Calculated properties

[HSE06] Dy2CdGe2 in P4/mbm, holes: Seebeck coefficient at 900 K (doping 1e+18 per cm³) = 4 μV/K, Seebeck coefficient at 900 K (doping 1e+19 per cm³) = 4 μV/K, Seebeck coefficient at 900 K (doping 1e+20 per cm³) = 4 μV/K, Seebeck coefficient at 900 K (doping 1e+21 per cm³) = 6 μV/K
[r2SCAN with spin–orbit coupling] CaScAlSiO6 in C2, n-type carriers: Seebeck coefficient at 900 K (doping 1e+18 per cm³) = -810 μV/K, Seebeck coefficient at 900 K (doping 1e+19 per cm³) = -611 μV/K, Seebeck coefficient at 900 K (doping 1e+20 per cm³) = -413 μV/K, Seebeck coefficient at 900 K (doping 1e+21 per cm³) = -213 μV/K
[r2SCAN with spin–orbit coupling] HfO2 in Pca21, n-type carriers: Seebeck coefficient at 900 K (doping 1e+18 per cm³) = -827 μV/K, Seebeck coefficient at 900 K (doping 1e+19 per cm³) = -629 μV/K, Seebeck coefficient at 900 K (doping 1e+20 per cm³) = -431 μV/K, Seebeck coefficient at 900 K (doping 1e+21 per cm³) = -238 μV/K
[HSE06 with spin–orbit coupling] BeSnAsP in Cc, n-type carriers: Seebeck coefficient at 900 K (doping 1e+18 per cm³) = -627 μV/K, Seebeck coefficient at 900 K (doping 1e+19 per cm³) = -430 μV/K, Seebeck coefficient at 900 K (doping 1e+20 per cm³) = -244 μV/K, Seebeck coefficient at 900 K (doping 1e+21 per cm³) = -126 μV/K
[HSE06 with spin–orbit coupling] CdGa4As4S in R3m, hole transport: Seebeck coefficient at 900 K (doping 1e+18 per cm³) = 559 μV/K, Seebeck coefficient at 900 K (doping 1e+19 per cm³) = 365 μV/K, Seebeck coefficient at 900 K (doping 1e+20 per cm³) = 196 μV/K, Seebeck coefficient at 900 K (doping 1e+21 per cm³) = 87 μV/K
[r2SCAN with spin–orbit coupling] TlHgAsS3 in Cmce, hole transport: Seebeck coefficient at 900 K (doping 1e+18 per cm³) = 738 μV/K, Seebeck coefficient at 900 K (doping 1e+19 per cm³) = 541 μV/K, Seebeck coefficient at 900 K (doping 1e+20 per cm³) = 344 μV/K, Seebeck coefficient at 900 K (doping 1e+21 per cm³) = 156 μV/K
[r2SCAN with spin–orbit coupling] ZnGa2Te3S in P1, hole transport: Seebeck coefficient at 900 K (doping 1e+18 per cm³) = 657 μV/K, Seebeck coefficient at 900 K (doping 1e+19 per cm³) = 461 μV/K, Seebeck coefficient at 900 K (doping 1e+20 per cm³) = 277 μV/K, Seebeck coefficient at 900 K (doping 1e+21 per cm³) = 130 μV/K
[HSE06 with spin–orbit coupling] LaGaF6 in Fm-3m, n-type carriers: Seebeck coefficient at 900 K (doping 1e+18 per cm³) = -581 μV/K, Seebeck coefficient at 900 K (doping 1e+19 per cm³) = -384 μV/K, Seebeck coefficient at 900 K (doping 1e+20 per cm³) = -194 μV/K
[HSE06 with spin–orbit coupling] Ba2SrTi3O9 in Cmm2, n-type carriers: Seebeck coefficient at 900 K (doping 1e+18 per cm³) = -668 μV/K, Seebeck coefficient at 900 K (doping 1e+19 per cm³) = -470 μV/K, Seebeck coefficient at 900 K (doping 1e+20 per cm³) = -276 μV/K, Seebeck coefficient at 900 K (doping 1e+21 per cm³) = -116 μV/K
[r2SCAN with spin–orbit coupling] LaBiO3 in Pnma, hole transport: Seebeck coefficient at 900 K (doping 1e+18 per cm³) = 676 μV/K, Seebeck coefficient at 900 K (doping 1e+19 per cm³) = 478 μV/K, Seebeck coefficient at 900 K (doping 1e+20 per cm³) = 283 μV/K, Seebeck coefficient at 900 K (doping 1e+21 per cm³) = 113 μV/K
[HSE06 with spin–orbit coupling] Rb2GeS3 in C2/m, hole transport: Seebeck coefficient at 900 K (doping 1e+18 per cm³) = 811 μV/K, Seebeck coefficient at 900 K (doping 1e+19 per cm³) = 613 μV/K, Seebeck coefficient at 900 K (doping 1e+20 per cm³) = 415 μV/K, Seebeck coefficient at 900 K (doping 1e+21 per cm³) = 222 μV/K
[HSE06 with spin–orbit coupling] NiRhAs in P4/nmm, electrons: Seebeck coefficient at 900 K (doping 1e+18 per cm³) = -15 μV/K, Seebeck coefficient at 900 K (doping 1e+19 per cm³) = -15 μV/K, Seebeck coefficient at 900 K (doping 1e+20 per cm³) = -15 μV/K, Seebeck coefficient at 900 K (doping 1e+21 per cm³) = -14 μV/K
[r2SCAN with spin–orbit coupling] Sr2BN2Cl in Pnma, hole transport: Seebeck coefficient at 900 K (doping 1e+18 per cm³) = 813 μV/K, Seebeck coefficient at 900 K (doping 1e+19 per cm³) = 615 μV/K, Seebeck coefficient at 900 K (doping 1e+20 per cm³) = 416 μV/K, Seebeck coefficient at 900 K (doping 1e+21 per cm³) = 220 μV/K
[r2SCAN with spin–orbit coupling] Ac2O3 in P-3m1, hole transport: Seebeck coefficient at 900 K (doping 1e+18 per cm³) = 848 μV/K, Seebeck coefficient at 900 K (doping 1e+19 per cm³) = 650 μV/K, Seebeck coefficient at 900 K (doping 1e+20 per cm³) = 452 μV/K, Seebeck coefficient at 900 K (doping 1e+21 per cm³) = 254 μV/K
[r2SCAN with spin–orbit coupling] RhGa3 in P42/mnm, n-type carriers (remark: The undoped crystal's own electrons and holes change the coefficient by 10 μV/K or more up to 10²¹ per cm³ at 300 K, up to 10²¹ at 600 K and up to 10²¹ at 900 K, and the second set's often at heavier doping and lower temperature too. Those values, of which some even have their sign reversed, hang on the overlap, and on giving electrons and holes the same relaxation time. HSE06 gives these bands no gap): Seebeck coefficient at 900 K (doping 1e+18 per cm³) = -11 μV/K, Seebeck coefficient at 900 K (doping 1e+19 per cm³) = -11 μV/K, Seebeck coefficient at 900 K (doping 1e+20 per cm³) = -13 μV/K, Seebeck coefficient at 900 K (doping 1e+21 per cm³) = -34 μV/K
[HSE06 with spin–orbit coupling] BaAg2SiSe4 in I222, electrons: Seebeck coefficient at 900 K (doping 1e+18 per cm³) = -485 μV/K, Seebeck coefficient at 900 K (doping 1e+19 per cm³) = -294 μV/K, Seebeck coefficient at 900 K (doping 1e+20 per cm³) = -146 μV/K